Relaxed structures from a DFT study of a Si dangling bond (backed by three C) near the interface of Al2O3 on 4H-SiC(0001)

They can include metastable forms and reference structures, such as a clean host or a free molecule. Learned potentials proposed many of the starting structures, and made any amorphous part.

A reaction's end (Al50C75H6NO81Si75, net moment 1 μB), relaxed in r2SCAN:
288
Lattice="11.0974 0 0 -0.4268 11.0892 0 0.2194 0.2714 24.2736" pbc="T T T"
C 8.171 0.791 0.139
C 10.329 3.1 0.229
C 7.312 3.742 0.239
C 4.285 4.452 0.171
C 6.503 6.675 0.196
C 0.469 8.215 0.153
C 5.606 9.624 0.234
C 0.034 0.084 0.287
C 5.175 1.517 0.312
C 3.477 7.546 0.297
C 8.714 8.914 0.266
C 2.211 2.332 0.352
C 1.304 5.256 0.393
C 9.469 5.989 0.433
C 2.645 10.403 0.532
Si 6.479 0.267 0.824
Si 8.607 2.528 0.809
Si 5.601 3.269 0.846
Si 4.758 6.198 0.762
Si 6.886 8.414 0.83
Si 0.456 1.884 0.902
Si 7.736 5.456 0.9
Si 1.74 7.031 0.856
Si 0.908 9.896 0.87
Si 8.966 10.723 0.932
Si 3.49 1.052 0.958
Si 2.646 4.057 1.002
Si 9.954 7.702 0.988
Si 3.964 9.198 1.002
Si 10.717 4.755 1.07
C 6.464 0.303 2.748
C 8.6 2.523 2.742
C 4.744 6.229 2.712
C 6.915 8.434 2.744
C 3.472 1.071 2.83
C 0.486 1.803 2.786
C 5.598 3.272 2.758
C 7.733 5.476 2.793
C 1.764 6.982 2.772
C 9.897 7.708 2.844
C 0.896 9.926 2.783
C 9.007 10.666 2.796
C 2.618 4.029 2.85
C 10.72 4.747 2.898
C 3.918 9.196 2.861
Si 1.761 0.559 3.423
Si 9.863 1.312 3.421
Si 6.887 2.033 3.383
Si 3.911 2.792 3.447
Si 8.996 4.241 3.446
Si 6.02 4.996 3.399
Si 3.054 5.764 3.422
Si 8.171 7.201 3.423
Si 5.197 7.936 3.406
Si 2.191 8.7 3.433
Si 10.297 9.439 3.439
Si 7.298 10.163 3.413
Si 4.34 10.921 3.442
Si 0.914 3.519 3.473
Si 0.074 6.485 3.472
C 1.756 0.555 5.313
C 9.865 1.302 5.313
C 6.878 2.032 5.293
C 3.899 2.781 5.331
C 0.91 3.51 5.346
C 9.004 4.248 5.333
C 6.019 4.997 5.302
C 3.044 5.746 5.32
C 0.062 6.476 5.348
C 8.162 7.209 5.317
C 5.183 7.939 5.309
C 2.184 8.689 5.325
C 10.293 9.438 5.322
C 7.301 10.159 5.308
C 4.324 10.912 5.325
Si 6.454 0.308 5.94
Si 3.465 1.051 5.943
Si 0.477 1.782 5.949
Si 8.574 2.526 5.947
Si 5.609 3.272 5.941
Si 7.725 5.487 5.948
Si 3.899 9.179 5.944
Si 0.905 9.92 5.948
Si 9.007 10.663 5.941
Si 2.62 4.015 5.956
Si 10.719 4.746 5.961
Si 4.75 6.224 5.954
Si 1.766 6.967 5.968
Si 9.867 7.71 5.95
Si 6.879 8.436 5.952
C 6.444 0.3 7.822
C 3.46 1.045 7.821
C 0.474 1.778 7.826
C 8.567 2.523 7.834
C 5.607 3.272 7.828
C 2.613 4.006 7.84
C 10.716 4.742 7.841
C 7.727 5.49 7.832
C 4.742 6.22 7.845
C 9.861 7.71 7.825
C 6.868 8.435 7.84
C 3.891 9.175 7.837
C 0.904 9.908 7.827
C 9.003 10.66 7.822
C 1.759 6.955 7.852
Si 5.172 1.543 8.446
Si 10.282 3.007 8.448
Si 8.139 0.791 8.459
Si 2.184 2.276 8.454
Si 7.303 3.778 8.487
Si 4.322 4.49 8.477
Si 1.328 5.228 8.486
Si 9.433 5.99 8.467
Si 6.448 6.708 8.493
Si 3.464 7.454 8.487
Si 0.469 8.183 8.472
Si 8.573 8.934 8.468
Si 5.594 9.668 8.489
Si 2.607 10.409 8.462
Si 10.718 11.135 8.451
C 8.118 0.783 10.35
C 5.164 1.547 10.313
C 2.183 2.269 10.348
C 10.27 2.993 10.323
C 9.443 6.006 10.337
C 8.56 8.937 10.347
C 10.717 11.118 10.333
C 7.308 3.793 10.405
C 4.314 4.474 10.378
C 1.323 5.208 10.392
C 6.434 6.698 10.388
C 3.451 7.449 10.389
C 0.469 8.173 10.363
C 5.581 9.665 10.401
C 2.6 10.412 10.355
Si 3.469 1.049 10.942
Si 0.466 1.763 10.909
Si 8.56 2.504 10.903
Si 8.992 10.656 10.936
Si 6.403 0.31 11.001
Si 5.605 3.246 10.997
Si 2.604 3.974 10.98
Si 10.68 4.732 10.961
Si 4.721 6.2 10.978
Si 1.735 6.934 10.992
Si 9.849 7.725 10.988
Si 6.859 8.424 11.032
Si 3.871 9.182 11
Si 0.901 9.891 10.969
Si 7.773 5.541 11.061
H 0.489 1.727 12.385
O 10.542 4.672 12.539
O 6.211 0.421 12.639
O 3.556 1.092 12.601
O 8.472 2.418 12.562
O 2.696 3.918 12.648
O 1.806 6.929 12.645
O 9.741 7.905 12.642
O 6.887 8.284 12.635
O 0.895 9.724 12.616
O 9.081 10.734 12.572
O 5.608 3.142 12.653
O 7.972 5.724 12.693
O 3.766 9.29 12.652
N 4.554 6.086 12.764
H 5.24 5.412 13.111
H 4.815 6.98 13.182
Al 8.116 7.443 13.593
Al 4.276 10.934 13.576
Al 6.921 2.309 13.67
Al 3.64 2.668 13.734
Al 9.343 4.114 13.686
Al 2.032 8.52 13.685
Al 10.171 9.447 13.724
Al 9.577 1.067 13.768
Al 2.783 5.494 13.818
O 10.328 2.645 14.166
O 10.513 11.156 14.422
O 7.963 1.023 14.605
O 4.898 1.653 14.619
O 7.716 3.753 14.56
O 2.74 10.206 14.635
O 2.088 1.804 14.714
O 2.925 7.166 14.731
O 8.697 8.904 14.65
O 3.888 4.237 14.776
O 0.489 8.768 14.775
Al 1.14 11.111 14.828
O 1.301 4.633 14.895
Al 0.73 2.917 15.024
O 9.741 5.239 15.073
O 5.241 10.327 15.128
O 7.582 6.82 15.266
Al 7.878 5.111 15.731
H 5.288 6.302 15.653
Al 6.702 11.148 15.78
Al 0.172 5.552 15.9
Al 3.882 9.597 16.072
Al 4.719 1.373 16.334
Al 8.121 8.393 16.271
Al 4.456 4.42 16.426
Al 2.894 7.178 16.486
O 11.077 2.437 16.629
O 1.027 6.91 16.623
Al 0.429 8.633 16.591
O 0.681 10.719 16.581
O 6.252 4.322 16.714
O 4.581 8.012 16.801
O 6.393 1.362 16.854
O 2.36 8.893 16.887
O 7.441 10.05 16.932
O 9.738 8.473 17.115
O 3.54 11.073 17.088
O 4.07 2.788 17.201
O 8.781 5.045 17.324
O 3.256 5.547 17.259
Al 0.309 0.961 17.508
Al 6.891 2.903 17.631
O 0.288 4.765 17.564
Al 10 3.608 17.68
O 7.246 7.514 17.8
O 8.565 2.53 17.904
Al 1.97 10.462 17.889
Al 1.826 5.225 18.333
Al 5.46 7.792 18.35
O 1.894 1.115 18.366
Al 8.542 6.433 18.385
O 10.184 0.238 18.527
O 0.622 9.022 18.585
Al 3.264 2.177 18.651
Al 7.191 10.318 18.713
Al 9.956 8.941 18.89
O 5.614 9.56 18.936
O 2.302 3.627 19.161
O 10.47 2.837 19.277
O 6.253 3.365 19.315
Al 9.185 1.493 19.357
O 9.779 7.198 19.396
O 7.407 0.84 19.548
O 5.526 6.237 19.456
O 2.62 10.045 19.478
O 4.584 1.162 19.552
O 1.63 6.436 19.632
O 3.765 7.882 19.56
Al 1.989 8.299 19.631
O 8.381 9.421 19.662
Al 4.281 10.419 19.727
O 8.206 5.405 19.803
Al 6.566 4.963 19.979
Al 0.87 3.074 20.073
Al 5.989 1.987 20.413
Al 4.443 6.843 20.767
Al 9.398 6.252 20.925
O 1.309 1.652 20.989
O 9.604 1.049 21.16
O 0.653 4.365 21.195
O 10.474 9.656 21.161
Al 1.48 6 21.419
Al 8.586 9.213 21.45
Al 11.244 0.337 21.504
O 4.37 2.7 21.523
O 1.759 8.384 21.473
O 4.434 10.182 21.491
O 3.399 5.618 21.586
O 8.257 7.417 21.69
O 7.198 2.281 21.82
O 6.476 5.062 21.805
O 10.906 6.811 21.766
O 5.65 7.763 21.751
Al 2.874 1.627 21.915
O 7.213 10.27 21.998
O 9.229 4.674 22.072
Al 2.885 9.566 22.24
O 2.106 11.086 22.345
Al 8.264 0.863 22.37
Al 0.103 8.46 22.426
Al 6.85 6.745 22.512
Al 5.653 9.441 22.545
Al 7.669 3.898 22.558
Al 3.923 4.168 22.582
Al 10.858 4.298 22.747
O 11.111 0.451 23.217
O 2.591 2.878 23.167
O 1.248 5.342 23.239
O 3.738 8.356 23.207
O 9.335 9.138 23.183
H 5.365 1.779 23.49
H 9.733 6.317 23.619

A reaction's end (Al50C75H6NO81Si75, net moment 1 μB), relaxed in r2SCAN:
288
Lattice="11.0974 0 0 -0.4268 11.0892 0 0.2194 0.2714 24.2736" pbc="T T T"
C 8.17 0.799 0.117
C 10.319 3.082 0.221
C 7.307 3.749 0.206
C 4.273 4.44 0.167
C 6.475 6.659 0.218
C 0.431 8.21 0.197
C 5.574 9.63 0.173
C 0.05 0.095 0.285
C 5.167 1.522 0.305
C 3.423 7.514 0.276
C 8.669 8.918 0.257
C 2.58 10.479 0.279
C 2.204 2.339 0.368
C 1.284 5.239 0.371
C 9.454 5.984 0.418
Si 6.476 0.27 0.794
Si 8.599 2.525 0.785
Si 5.601 3.276 0.835
Si 4.732 6.192 0.761
Si 6.883 8.405 0.782
Si 8.994 10.688 0.848
Si 0.451 1.844 0.88
Si 7.724 5.454 0.893
Si 1.696 7.02 0.86
Si 3.915 9.212 0.896
Si 0.865 9.902 0.875
Si 3.484 1.078 0.973
Si 2.63 4.06 0.993
Si 10.698 4.746 1.047
Si 9.908 7.704 0.981
C 6.466 0.312 2.712
C 8.598 2.537 2.716
C 5.599 3.284 2.74
C 4.732 6.238 2.697
C 6.904 8.453 2.701
C 9.023 10.683 2.745
C 3.47 1.074 2.816
C 0.49 1.819 2.772
C 2.614 4.04 2.838
C 7.73 5.485 2.778
C 1.747 6.982 2.765
C 9.88 7.72 2.833
C 3.886 9.219 2.767
C 0.911 9.939 2.766
C 10.715 4.756 2.876
Si 5.183 7.964 3.346
Si 1.754 0.574 3.41
Si 9.867 1.321 3.385
Si 6.891 2.047 3.353
Si 3.911 2.807 3.426
Si 8.995 4.252 3.424
Si 6.017 5.013 3.378
Si 3.044 5.775 3.406
Si 8.159 7.22 3.396
Si 2.183 8.707 3.402
Si 10.298 9.457 3.409
Si 7.316 10.18 3.362
Si 4.342 10.928 3.4
Si 0.908 3.528 3.455
Si 0.059 6.493 3.453
C 1.762 0.581 5.297
C 9.874 1.33 5.283
C 6.887 2.062 5.259
C 3.905 2.806 5.308
C 0.914 3.535 5.331
C 9.011 4.273 5.309
C 6.024 5.025 5.276
C 3.046 5.768 5.298
C 0.063 6.495 5.327
C 8.164 7.236 5.285
C 5.18 7.975 5.252
C 2.19 8.711 5.294
C 10.303 9.463 5.294
C 7.316 10.192 5.26
C 4.33 10.934 5.284
Si 6.466 0.338 5.891
Si 3.474 1.076 5.915
Si 0.484 1.809 5.932
Si 8.585 2.553 5.918
Si 5.618 3.301 5.908
Si 2.623 4.041 5.932
Si 10.723 4.77 5.944
Si 7.734 5.515 5.915
Si 4.753 6.259 5.909
Si 1.768 6.99 5.94
Si 9.874 7.734 5.919
Si 6.884 8.472 5.895
Si 3.903 9.207 5.904
Si 0.913 9.945 5.925
Si 9.02 10.695 5.904
C 6.462 0.349 7.769
C 3.477 1.084 7.795
C 0.492 1.813 7.816
C 8.585 2.564 7.807
C 5.624 3.314 7.795
C 2.623 4.044 7.818
C 10.724 4.776 7.828
C 7.746 5.529 7.797
C 4.755 6.266 7.796
C 1.769 6.987 7.826
C 9.882 7.741 7.793
C 6.885 8.484 7.775
C 3.902 9.217 7.794
C 0.922 9.944 7.807
C 9.025 10.704 7.785
Si 8.157 0.833 8.419
Si 5.19 1.585 8.408
Si 2.205 2.315 8.437
Si 10.297 3.042 8.437
Si 4.337 4.538 8.425
Si 6.468 6.76 8.422
Si 3.475 7.497 8.44
Si 8.601 8.975 8.406
Si 5.612 9.721 8.415
Si 2.625 10.452 8.44
Si 10.74 11.169 8.438
Si 7.324 3.823 8.452
Si 1.334 5.263 8.464
Si 9.446 6.031 8.455
Si 0.487 8.222 8.453
C 8.145 0.835 10.311
C 5.192 1.605 10.28
C 2.215 2.322 10.344
C 10.287 3.03 10.319
C 4.335 4.531 10.327
C 9.455 6.054 10.336
C 6.472 6.779 10.299
C 3.462 7.508 10.346
C 0.499 8.214 10.344
C 8.607 8.989 10.262
C 5.612 9.738 10.298
C 2.634 10.467 10.34
C 10.751 11.154 10.331
C 7.333 3.853 10.375
C 1.327 5.247 10.38
Si 6.437 0.363 10.948
Si 3.504 1.102 10.934
Si 0.494 1.802 10.903
Si 8.572 2.55 10.889
Si 5.634 3.316 10.915
Si 2.63 4.043 10.938
Si 4.773 6.278 10.893
Si 6.905 8.517 10.902
Si 3.929 9.236 10.933
Si 9.012 10.69 10.888
Si 10.672 4.771 10.965
Si 7.764 5.623 11.037
Si 1.757 6.971 10.96
Si 9.869 7.785 10.982
Si 0.945 9.921 10.982
H 0.549 1.756 12.375
O 10.494 4.674 12.549
O 6.958 8.532 12.483
O 9.028 10.736 12.525
O 6.248 0.493 12.601
O 3.649 1.18 12.614
O 8.451 2.455 12.556
O 5.611 3.224 12.593
O 2.783 4.025 12.628
O 1.819 6.895 12.626
O 9.807 7.976 12.599
O 3.953 9.349 12.57
O 1.013 9.745 12.625
O 7.814 5.837 12.66
Al 4.037 2.896 13.525
H 5.026 7.61 13.512
Al 4.31 10.889 13.457
Al 6.894 2.273 13.688
Al 9.381 3.953 13.697
Al 7.592 7.397 13.678
Al 1.856 8.428 13.721
Al 9.536 0.973 13.764
Al 9.92 9.35 13.75
Al 2.524 5.365 13.947
H 5.437 6.078 13.919
O 10.362 2.505 14.116
N 5.637 7.058 14.108
O 10.36 10.996 14.468
O 7.946 0.994 14.616
O 5.095 1.871 14.605
O 7.724 3.713 14.57
O 8.411 8.907 14.634
O 2.68 10.005 14.594
O 3.958 4.373 14.729
O 2.791 7.016 14.752
O 0.355 8.714 14.784
Al 1.018 10.909 14.794
O 1.97 1.535 14.864
O 1.29 4.461 14.978
Al 0.71 2.71 15.075
O 9.811 4.986 15.14
H 5.362 7.229 15.072
O 5.147 10.414 15.113
O 7.807 6.711 15.407
Al 8.032 5.013 15.77
Al 6.681 11.125 15.785
Al 0.166 5.397 16.015
Al 3.787 9.571 16.027
Al 4.711 1.334 16.235
Al 8.128 8.339 16.292
Al 4.431 4.343 16.434
Al 2.793 7.112 16.511
O 10.943 2.337 16.646
O 0.93 6.844 16.64
Al 0.338 8.581 16.629
O 0.571 10.594 16.602
O 6.216 4.312 16.769
O 4.53 7.945 16.794
O 6.365 1.334 16.886
O 2.3 8.821 16.871
O 7.337 9.986 16.945
O 3.457 11.065 17
O 4.004 2.727 17.117
O 9.682 8.47 17.167
O 3.24 5.491 17.277
O 8.889 4.995 17.396
Al 0.223 0.864 17.524
Al 6.834 2.882 17.704
O 0.369 4.634 17.663
Al 10.033 3.519 17.772
O 7.26 7.428 17.773
Al 1.913 10.406 17.836
O 8.519 2.55 18.064
Al 5.591 7.748 18.229
O 1.825 1.058 18.343
Al 1.883 5.125 18.447
Al 8.606 6.43 18.389
Al 3.248 2.075 18.578
O 0.561 9.027 18.627
O 9.662 11.188 18.555
Al 7.081 10.281 18.711
O 5.504 9.446 18.898
Al 9.879 9.064 18.994
O 2.375 3.517 19.226
O 10.592 2.612 19.273
O 2.671 9.984 19.346
Al 9.14 1.423 19.402
O 6.148 3.426 19.361
O 9.795 7.214 19.42
O 4.579 1.165 19.47
O 5.318 6.426 19.523
O 7.337 0.788 19.565
O 8.166 9.288 19.633
O 1.692 6.415 19.683
Al 4.28 10.451 19.672
O 8.093 5.495 19.805
Al 1.766 8.406 19.837
Al 6.437 5.084 19.955
Al 0.986 2.825 20.125
Al 5.906 2.018 20.46
O 3.366 8.121 20.609
Al 9.421 6.277 20.934
O 10.199 9.678 20.946
O 1.513 1.349 21.024
Al 4.409 6.885 21.076
O 9.606 1.124 21.2
O 0.674 4.176 21.192
Al 1.502 5.806 21.432
Al 8.507 9.179 21.422
O 4.504 10.321 21.432
Al 11.153 0.241 21.484
O 1.359 9.098 21.52
O 4.421 2.542 21.602
O 3.412 5.46 21.605
O 11.021 6.845 21.726
O 8.283 7.39 21.734
O 7.201 2.33 21.791
O 6.417 5.13 21.795
O 5.726 7.873 21.842
O 9.245 4.686 22.019
Al 3.016 9.336 22.041
O 7.258 10.353 21.975
Al 2.97 1.442 22.122
Al 8.254 0.935 22.384
Al 7.651 3.95 22.516
Al -0.011 8.52 22.524
Al 5.742 9.592 22.486
Al 3.946 4.059 22.613
Al 6.873 6.777 22.568
Al 10.84 4.204 22.738
O 2.753 10.965 23.028
O 0.399 0.385 23.134
O 3.526 8.046 23.118
O 9.368 9.166 23.116
O 2.596 2.827 23.164
O 1.221 5.266 23.218
H 5.36 1.785 23.485
H 9.727 6.303 23.604

A reaction's end (Al50C75H6NO81Si75, net moment 1 μB), relaxed in r2SCAN:
288
Lattice="11.0974 0 0 -0.4268 11.0892 0 0.2194 0.2714 24.2736" pbc="T T T"
C 8.178 0.799 0.147
C 10.339 3.118 0.247
C 7.317 3.747 0.246
C 4.287 4.463 0.174
C 6.491 6.675 0.198
C 0.465 8.237 0.165
C 5.604 9.629 0.243
C 0.035 0.141 0.317
C 5.181 1.525 0.319
C 3.474 7.557 0.314
C 8.686 8.924 0.285
C 2.223 2.356 0.366
C 1.306 5.276 0.403
C 9.47 5.998 0.439
C 2.641 10.418 0.538
Si 6.491 0.272 0.821
Si 8.618 2.527 0.805
Si 5.605 3.278 0.847
Si 4.757 6.207 0.765
Si 6.906 8.412 0.815
Si 0.468 1.875 0.899
Si 7.736 5.463 0.896
Si 1.731 7.052 0.861
Si 0.887 9.934 0.858
Si 9.001 10.698 0.896
Si 3.493 1.067 0.961
Si 2.647 4.072 1.004
Si 9.933 7.72 0.981
Si 3.964 9.214 1.008
Si 10.717 4.766 1.075
C 8.608 2.536 2.747
C 4.748 6.242 2.721
C 6.916 8.444 2.745
C 6.469 0.315 2.752
C 3.478 1.086 2.839
C 0.498 1.829 2.801
C 5.604 3.285 2.764
C 7.738 5.489 2.796
C 1.767 7 2.781
C 9.899 7.724 2.848
C 0.899 9.946 2.788
C 9.014 10.678 2.794
C 2.624 4.047 2.859
C 10.727 4.766 2.907
C 3.92 9.211 2.87
Si 1.762 0.578 3.422
Si 9.874 1.318 3.409
Si 6.896 2.045 3.377
Si 3.915 2.808 3.446
Si 9.003 4.252 3.44
Si 6.024 5.01 3.395
Si 3.056 5.782 3.42
Si 8.175 7.217 3.416
Si 5.204 7.953 3.401
Si 2.191 8.721 3.43
Si 10.299 9.459 3.434
Si 7.313 10.176 3.4
Si 4.347 10.937 3.441
Si 0.919 3.532 3.475
Si 0.076 6.503 3.469
C 1.764 0.573 5.323
C 9.873 1.32 5.317
C 6.885 2.05 5.298
C 3.905 2.799 5.339
C 9.013 4.264 5.334
C 6.026 5.013 5.306
C 3.05 5.764 5.326
C 8.17 7.226 5.319
C 5.19 7.957 5.312
C 2.19 8.708 5.332
C 10.301 9.455 5.329
C 7.31 10.18 5.306
C 4.33 10.93 5.334
C 0.919 3.53 5.357
C 0.069 6.494 5.355
Si 6.463 0.326 5.934
Si 3.471 1.068 5.943
Si 0.485 1.801 5.949
Si 8.583 2.542 5.941
Si 5.615 3.289 5.936
Si 7.736 5.502 5.936
Si 4.756 6.243 5.945
Si 9.875 7.728 5.944
Si 6.889 8.46 5.937
Si 3.906 9.196 5.94
Si 0.911 9.938 5.947
Si 9.015 10.683 5.934
Si 2.627 4.033 5.954
Si 10.726 4.762 5.955
Si 1.773 6.986 5.964
C 6.452 0.322 7.826
C 3.468 1.065 7.832
C 0.484 1.798 7.838
C 8.575 2.543 7.839
C 5.612 3.292 7.835
C 10.723 4.759 7.845
C 7.741 5.507 7.827
C 4.754 6.241 7.847
C 9.873 7.728 7.828
C 6.882 8.465 7.83
C 3.899 9.193 7.847
C 0.913 9.927 7.838
C 9.014 10.683 7.827
C 2.622 4.027 7.85
C 1.77 6.972 7.861
Si 5.18 1.562 8.446
Si 8.148 0.812 8.458
Si 2.194 2.297 8.46
Si 10.288 3.025 8.451
Si 7.311 3.797 8.48
Si 4.331 4.512 8.468
Si 1.331 5.244 8.481
Si 9.446 6.009 8.458
Si 6.471 6.74 8.454
Si 3.475 7.471 8.482
Si 0.48 8.201 8.471
Si 8.588 8.957 8.457
Si 5.605 9.691 8.481
Si 2.616 10.429 8.466
Si 10.729 11.156 8.455
C 5.171 1.57 10.32
C 10.272 3.009 10.334
C 9.458 6.026 10.337
C 6.474 6.741 10.337
C 8.583 8.962 10.341
C 10.733 11.138 10.346
C 8.126 0.804 10.358
C 2.197 2.299 10.369
C 7.309 3.816 10.412
C 4.324 4.51 10.394
C 1.318 5.222 10.394
C 3.471 7.458 10.416
C 0.487 8.183 10.372
C 5.593 9.69 10.401
C 2.613 10.429 10.37
Si 0.474 1.785 10.921
Si 8.56 2.524 10.913
Si 4.793 6.237 10.895
Si 9.005 10.679 10.937
Si 6.412 0.335 11.004
Si 3.478 1.069 10.951
Si 5.604 3.266 10.995
Si 2.603 4.015 10.979
Si 10.674 4.743 10.97
Si 7.789 5.569 11.021
Si 1.744 6.932 10.993
Si 9.861 7.745 10.986
Si 6.886 8.464 11.012
Si 3.889 9.202 11.003
Si 0.914 9.903 10.973
H 0.499 1.755 12.397
O 6.205 0.452 12.648
O 3.564 1.115 12.619
O 8.449 2.442 12.576
O 10.505 4.682 12.552
O 9.75 7.918 12.644
O 6.906 8.327 12.619
O 0.908 9.706 12.62
O 9.078 10.74 12.576
O 5.545 3.172 12.664
O 2.691 4.014 12.667
O 7.89 5.791 12.662
O 1.817 6.875 12.659
O 3.793 9.281 12.66
N 5.07 6.176 12.759
H 6.104 6.105 12.879
H 4.732 5.348 13.264
H 4.78 7.021 13.257
Al 8.135 7.5 13.599
Al 4.275 10.92 13.573
Al 6.875 2.3 13.693
Al 3.704 2.717 13.701
Al 9.323 4.073 13.705
Al 2.01 8.518 13.699
Al 10.185 9.454 13.731
Al 9.559 1.048 13.781
Al 2.432 5.418 13.965
O 10.304 2.624 14.187
O 10.53 11.163 14.413
O 7.949 1.027 14.619
O 4.934 1.731 14.636
O 7.674 3.77 14.552
O 2.733 10.191 14.626
O 2.088 1.815 14.743
O 2.9 7.074 14.719
O 8.709 8.929 14.662
O 3.843 4.333 14.76
O 0.481 8.746 14.778
Al 1.15 11.122 14.853
O 1.177 4.592 14.972
Al 0.682 2.85 15.084
O 9.689 5.247 15.057
O 5.221 10.363 15.136
O 7.558 6.848 15.236
Al 7.843 5.142 15.719
Al 6.691 11.169 15.811
Al 0.054 5.55 15.99
Al 3.883 9.589 16.091
Al 4.7 1.367 16.337
Al 8.106 8.403 16.286
Al 4.39 4.38 16.452
Al 2.879 7.169 16.491
O 0.995 6.894 16.611
Al 0.404 8.626 16.608
O 0.659 10.709 16.583
O 11.038 2.418 16.668
O 6.182 4.35 16.697
O 4.566 7.985 16.766
O 6.369 1.384 16.863
O 2.344 8.878 16.859
O 7.42 10.052 16.939
O 9.721 8.471 17.131
O 3.512 11.067 17.071
O 4.01 2.768 17.195
O 8.756 5.062 17.307
O 3.221 5.532 17.253
Al 0.282 0.938 17.543
Al 6.852 2.931 17.642
O 0.239 4.762 17.614
Al 9.956 3.598 17.734
O 7.225 7.512 17.786
O 8.521 2.545 17.928
Al 1.951 10.441 17.895
Al 5.429 7.78 18.342
O 1.874 1.087 18.368
Al 1.8 5.216 18.364
Al 8.517 6.443 18.399
O 10.137 0.217 18.525
O 0.619 9.014 18.572
Al 3.229 2.158 18.677
Al 7.17 10.301 18.735
Al 9.952 8.951 18.941
O 5.581 9.552 18.915
O 2.269 3.616 19.156
O 10.448 2.812 19.296
O 6.213 3.37 19.315
Al 9.149 1.472 19.384
O 9.767 7.191 19.399
O 7.374 0.826 19.547
O 4.565 1.159 19.54
O 5.53 6.23 19.45
O 3.749 7.839 19.518
O 2.625 10.019 19.466
O 1.603 6.434 19.637
Al 1.981 8.286 19.645
O 8.351 9.399 19.677
Al 4.274 10.423 19.741
O 8.206 5.376 19.79
Al 6.561 4.959 19.996
Al 0.842 3.08 20.102
Al 5.953 1.998 20.437
Al 4.435 6.834 20.759
Al 9.385 6.24 20.937
O 1.315 1.65 20.97
O 10.472 9.656 21.117
O 9.582 1.035 21.151
O 0.638 4.384 21.203
Al 1.461 6.033 21.448
Al 11.234 0.342 21.534
O 4.365 2.689 21.517
O 1.757 8.352 21.48
Al 8.567 9.194 21.477
O 4.418 10.167 21.494
O 3.392 5.612 21.577
O 8.217 7.39 21.663
O 5.627 7.756 21.747
O 7.192 2.279 21.816
O 6.465 5.05 21.809
O 10.881 6.824 21.775
Al 2.85 1.622 21.935
O 7.198 10.263 22.009
O 9.223 4.667 22.072
Al 2.864 9.55 22.26
O 2.09 11.072 22.326
Al 8.268 0.856 22.391
Al 6.826 6.739 22.52
Al 0.038 8.479 22.46
Al 7.667 3.89 22.568
Al 3.918 4.168 22.587
Al 5.636 9.436 22.563
Al 10.854 4.303 22.767
O 11.108 0.56 23.204
O 2.599 2.889 23.168
O 1.248 5.36 23.245
O 3.743 8.363 23.221
O 9.36 9.104 23.15
H 5.368 1.787 23.497
H 9.735 6.321 23.625
